Calculated properties

Calculations on Sc4Si (space group Pbcm) with DFT (r2SCAN) yield a largest atomic moment of 0.52 μB, a magnetisation of 0.21 T and a size of the spin polarisation at Fermi level of 66 %.